DFT results

Formula  Space group  Case  Theory  Remark  Magnetic moment [μB/atom]
monoclinic Mn₄Fe₈NiPt  #5  -  DFT (r2SCAN)  doubtful: the result may owe much to the strain of another method's geometry  2.55
tetragonal Co₂IrNi₃Ga₂  #115  +1.5% equibiaxial strain in (001)  PBEsol+SOC  -  0.53
Mn4NiIn5  P4/mmm  -  v2-sregTM  -  1.36
cubic NaAgMnH₆  #216  -  hybrid DFT (HSE06)  -  0.33
tetragonal MnFePtNi₉  #99  -2.4% equibiaxial strain in (001)  DFT (PBEsol)  -  0.94
rhombohedral FeBi₂PbO₆  #146  R3 site ordering, fraction of unlike pairs = 29%  optPBE-vdW  -  0.41
Co3Al  P4/mmm  -  DFT (r2SCAN)  -  1.20
monoclinic Ni₃Ag₂Cu₂  #12  same cell size and shape as Pd₃Ag₂Cu₂  DFT (PBEsol)  -  0.07